First-principles data

| Crystal | Symmetry | Functional | Remark | Formation enthalpy [eV atom⁻¹] | experiment |
|---|---|---|---|---|---|
| orthorhombic YPtSiGe | Amm2 | r²SCAN | - | -0.9 | - |
| monoclinic MoPt₃Ni intermetallic | C2/c | r²SCAN | - | -0.2 | - |
| PtSn2Nb2S10 | P-3m1 | LDA | doubtful: it includes the strain energy of another functional's geometry | -0.9 | - |
| CaCd3Se2Te2 | P3m1 | WC | - | -0.7 | - |
| orthorhombic tantalum manganese platinum carbide TaMn₄PtC₂ | Immm | GGA-PBEsol | - | -0.3 | - |
| orthorhombic Sc₂MnCuGa₄ intermetallic | Amm2 | WC | doubtful: it includes the strain energy of another functional's geometry | -0.4 | - |
| orthorhombic Nb₂FeIr₃ intermetallic | Cmmm | PET-OMat-S (machine-learned potential) | - | -0.4 | - |
| tetragonal Ti₂MoSn intermetallic | P4₂/mmc | r²SCAN+rVV10 | - | -0.2 | - |
| orthorhombic Hf₂Zr₄MnSn₂ intermetallic | Amm2 | HSE06 | - | -0.2 | - |
| Co4AgIr | P4/mmm | optB88-vdW | doubtful: it includes the strain energy of another functional's geometry | 0.2 | - |
| Fe3Pt | Immm | mBEEF | doubtful: it includes the strain energy of another functional's geometry | -0.2 | - |
| SrAu2GeS2Se2 | P1 | WC | doubtful: it includes the strain energy of another functional's geometry | -0.6 | - |
| cubic niobium ditelluride (NbTe₂) | Pa3̄ | rev-vdW-DF2 | - | 0.0 | - |
| trigonal calcium cadmium oxide Ca₂CdO₃ | P3̄m1 | RPA@r²SCAN | doubtful: it includes the strain energy of another functional's geometry | -2.6 | - |
| ScAuSn5 | P4/mmm | N12 | - | -0.2 | - |
| cubic zirconium gallium carbide Zr₃GaC | Pm3̄m | HSE06 | - | -0.7 | - |
| NdSF | P4/nmm | GGA-PBEsol | - | -3.0 | - |
| cubic lead(II) oxide (PbO) | F4̄3m | rev-vdW-DF2 | - | -1.0 | PbO (red tetragonal, P4/nmm): formation enthalpy = -219.1 kJ/mol |
| W2SeTe3 | Pm | r²SCAN+D3(BJ) | - | -0.2 | - |
| trigonal NbW₂Se₂Te₄ | P3m1 | GGA-PBEsol | doubtful: it includes the strain energy of another functional's geometry | -0.3 | - |
| orthorhombic Cd₂Pb₂SeTe₃ | Fmm2 | GGA-PBEsol | - | -0.2 | - |
| PbGe2Si5 | Pmm2 | PET-OMAD-S (machine-learned potential) | - | 0.2 | - |
| tetragonal Ti₄MoIr₃ intermetallic | I4/mmm | rev-vdW-DF2 | - | -0.8 | - |
| tetragonal Ti₂TaIr intermetallic | P4/mmm | RPA@r²SCAN | - | -0.5 | - |